Calculated properties

- AlNi₂Ge (#123): r2SCAN (remark: doubtful: the cell and its end members may not have kept one structure) ΔH_mix relative to NiAl (Pm3̄m) and NiGe (Pm3̄m) -24.89 meV atom⁻¹